Computed values

triclinic PdVF7 (#2) was studied in r2SCAN+U, where its cell volume per atom equals 13.0 Å³ per atom. Within DFT (r2SCAN), EuPd2P2 (I4/mmm) is found to have a density of 8.28 g/cm³, a decomposition energy (negative if stable) of -10 meV atom⁻¹, a cohesive energy per atom of 4.42 eV per atom and a total density of states (TDOS) at E_F of 0.50 per eV per atom.